DFT results

When Sc2Ti6AsP3 (space group Amm2) is calculated with r²SCAN, the formation energy is -1.13 eV/atom.
We ran optPBE-vdW on Ir2AuZn3 (space group P4/mmm) (remark: doubtful: it includes the strain energy of another functional's geometry) and found that its formation energy is -0.15 eV/atom.